First-principles data

Task: estimate the DFT (r2SCAN) result for cubic BiPd4Ca [#216].
Answer: average Ca Bader charge 1.39 e, average Pd Bader charge -0.41 e and average Bi Bader charge 0.26 e

Task: estimate the DFT (r2SCAN) result for orthorhombic Ga5Ru2Sr [#71].
Answer: average Sr Bader charge 1.37 e, average Ru Bader charge -0.97 e and average Ga Bader charge 0.11 e

Q: What does DFT (r2SCAN) give for tetragonal La3CaSi8 [#115]?
A: The average Ca Bader charge is 1.38 e, the average La Bader charge is 1.43 e and the average Si Bader charge is -0.71 e.

Q: What does DFT (r2SCAN) give for Ba2AlSn2 [C2/m]?
A: The average Ba Bader charge is 1.22 e, the average Al Bader charge is 0.74 e and the average Sn Bader charge is -1.59 e.